First-principles data

monoclinic HfO2, strontium substitutional on hafnium (SrHf), net spin 0 μB at charge 0 and 1 μB at charge -1, in a metastable form at charge 0 by r2SCAN meta-GGA (remark: one charge is never the lowest (negative U)) => configuration coordinate displacement ΔQ for the 0/-1 transition 5.22 amu^½ Å, maximum atomic displacement between charge states 0 and -1 0.53 Å
RuCpEt(CO)2 adsorbed on Si(100)-(2×1), with one H on each dimer atom, coverage 0.85 per nm², intact by rev-vdW-DF2//r2SCAN+rVV10 (remark: not checked against measurements) => adsorption energy, defined as E(adsorbate/surface) − E(surface) − E(free adsorbate) -0.49 eV
gas-phase dissociative ionization e⁻ + SnCl2(PMe3) → SnCl2 + PMe3⁺ + 2 e⁻ by ωB97M-V//ωB97X-D3(BJ) (remark: not checked against measurements) => thermodynamic threshold energy at 0 K 8.87 eV
Cu2O [Pn-3m, no. 224], oxygen vacancy (VO), charge 0, atom: Cu with 1 O at 1.94 Å and 3 Cu at 2.43 to 2.44 Å, 1.5 Å from the defect by HSE06 ΔSCF on r2SCAN geometries (remark: such values missed their lab check, which had only other elements) => Cu 2p core-level binding energy shift from the defect-free crystal -0.06 eV
electron-impact dissociative attachment of RuOF2 gas forming RuF2 and O⁻ by CCSD(T)//ωB97X-D3(BJ) (remark: not checked against measurements; some of this molecule's thresholds have a large triples correction) => thermodynamic threshold energy at 0 K 2.88 eV
clean (111) facet of Cu, reaction MoCl5 → MoCl4* + Cl* at a full inhibitor layer of 3-hexyne (bound by hexyne → C6H9* + ½ H2; 2.7 per nm²), less one molecule per cell,, 1.48 nm² cell by rev-vdW-DF2//r2SCAN+rVV10 (remark: not checked against measurements; the inhibitors move aside, over an unknown barrier) => reaction energy from the separated reactants to the adsorbed products -2.49 eV
amorphous Al2O3 with 7.2×10¹⁴ OH/cm², reaction WF6 → WF5* + F*, 1.11 nm² cell, gas at 10 Pa by transition-state theory on ωB97M-V//r2SCAN+rVV10 (remark: r2SCAN+rVV10 missed its lab check on sticking probabilities; a higher saddle may lie on the way; includes a surface proton's move; one patch of a glass that a learned potential made; other bonds change too; the saddle may be that of another motion; the slab has a lower form) => log10 of the first-order rate constant for reaction of the adsorbed species, in s⁻¹, at 250 °C 8.9
H-terminated Si0.5Ge0.5(100)-(2×1) (one H per dimer atom), reaction Si-H* + SiH2Cl2 → Si-Cl* + SiH3Cl, 1.22 nm² cell by HSE06-D3(BJ)//r2SCAN+rVV10 (remark: r2SCAN+rVV10 missed its lab check on barriers; one random arrangement of the alloy) => surface reaction barrier starting from the adsorbed state 1.43 eV, TS energy relative to separated reactants 0.98 eV
AlHF(a) → AlH(a) + F(a) on the Al-terminated (100) face of RuAl by harmonic transition-state theory on r2SCAN+rVV10//rev-vdW-DF2 (remark: the same calculation in rev-vdW-DF2 missed its lab check on barriers) => 200 °C forward rate constant, log10(k/s⁻¹) 4.9, 300 °C forward rate constant, log10(k/s⁻¹) 6.4, 400 °C forward rate constant, log10(k/s⁻¹) 7.4, base-10 logarithm of the per-site reverse rate constant in s⁻¹ at 300 °C and unit coverages 9.6
low-density amorphous InGaZnO4 (4.75 g/cm³) with one O atom replaced by F, at an O site originally bonded to Ga at 1.82 Å, In at 2.07 Å, In at 2.17 Å, Fermi level at the conduction band minimum, against ½F2 and ½O2 by DD-PBE0 (remark: a learned potential made the glass; not checked against measurements; one site in one model) => energy required to form the defect in charge state +1 0.11 eV, energy required to form the defect in charge state -1 -1.14 eV
freestanding Hf0.5Zr0.5O2 membrane with (101) faces and 8 cation layers, derived from the polar oIII polymorph (Pca2_1), polar axis c, Hf and Zr in alternate planes, with 1 × (F⁻ added on the positive face and H⁺ added on the negative face) per 37 Å² cell by r2SCAN+rVV10 (remark: the same calculation in HSE06 missed its lab check; sensitive to the arrangement of H; the k-mesh can miss a band edge) => ionization energy from the bulk VBM at the positive polar surface 6.99 eV, ionization energy (IE) from the bulk VBM at the face with negative polarization charge 6.15 eV
CoSi [P213, no. 198], carbon substitutional on silicon (CSi) by LAK + defect scattering theory (remark: not checked against measurements; only the initial slope, as a whole at.% may add far less; may not be converged with the cell's size) => Δρ0/c in the dilute limit 86.6 μΩ cm per at.%
gaseous BMe(OMe)2⁺, doublet, cation of: dimethoxy(methyl)borane by ωB97X-D3(BJ) => net Hirshfeld charge on the B atom 0.33 e, Hirshfeld fragment charge of the CH3 ligand 0.08 e, lowest net charge (Hirshfeld) on an individual methoxido ligand 0.08 e, highest sum of Hirshfeld atomic charges within one methoxide ligand 0.51 e, Hirshfeld spin density on B 0.02, Hirshfeld-partitioned spin population of the methyl fragment 0.04
gas-phase reaction MoO2(Me-amd)2 + H2 → MoO2H(Me-amd) + HMe-amd, Me-amd: N,N'-dimethylacetamidinato by r2SCAN-D4//PBE0-D3(BJ) (remark: not checked against measurements) => ΔH_rxn at 298 K 79.0 kJ mol⁻¹
4H-SiC, chlorine–nitrogen complex (ClC–NC), 4H polytype, charge 0, on the C site with 4 Si at 1.88 to 1.90 Å, atom: Cl with 4 Si at 2.18 to 2.69 Å and 1 N at 2.80 Å, part of the defect by HSE06 ΔSCF on r2SCAN geometries (remark: such values missed their lab check, which had only other elements) => Cl 2p binding energy minus that of chlorine substituting for carbon in charge state +3 -2.14 eV
reaction Ni(Me-amd)* → Ni* + Me-amd* on Ni-terminated δ-Ni2Si(100) (axes b < a < c), Me-amd: N,N'-dimethylacetamidinate by RPBE//rev-vdW-DF2 (remark: this method puts whole depositions too far uphill) => ΔEr (each adsorbed species calculated separately) 0.02 eV